compound	case	functional	remark	net s spin on the atom (in its PAW sphere) [electrons]
amorphous InGaZnO4 of low density (5.24 g/cm³)	H atom (neighbours Ga at 1.53 Å (which has 3 O), Zn at 2.08 Å (3 O); nearest O at 2.12 and 2.71 Å) at an O vacancy with one H 3.9 Å away (charge 0; as H on metal; the missing O was bonded to 1 In, 2 Ga and 1 Zn; the metals nearest to the vacant site are In at 2.0 Å, Zn at 2.3 Å, Zn at 2.4 Å, In at 2.6 Å and Zn at 3.5 Å)	r²SCAN	a learned potential made the glass; it may ionize in a larger cell; this form is never the stable one in HSE06	0.003